* monoclinic HfO2 (space group P21/c), Ca on Hf's site next to Sr on Hf's site: DFT (r2SCAN) (remark: the host may rearrange around Ca_Hf–Sr_Hf(0); the host may rearrange around Ca_Hf(0); the host may rearrange around Sr_Hf(0)) binding energy of the complex for (Ca$_{Hf}$-Sr$_{Hf}$)$^{0}$ formed from Ca$_{Hf}^{0}$ + Sr$_{Hf}^{0}$ (energy cost of separating the pair) 0.91 eV
* ordered Hf$_{0.5}$Zr$_{0.5}$O$_2$ (space group Pc, No. 7), Sc–La complex (Sc$_{Hf}$–La$_{Hf}$), ordered alloy structure: DFT (r2SCAN) (remark: the host may rearrange around La_Hf–Sc_Hf(+1); the host may rearrange around La_Hf(+1)) binding energy of the complex for (La$_{Hf}$-Sc$_{Hf}$)$^{+1}$ formed from La$_{Hf}^{+1}$ + Sc$_{Hf}^{0}$ (energy cost of separating the pair) 0.62 eV